DFT results

Crystal  Space group  Functional  Lowest optical phonon at the zone centre (negative if imaginary) [cm⁻¹]
VNIF3  P-1  rVV10  49.60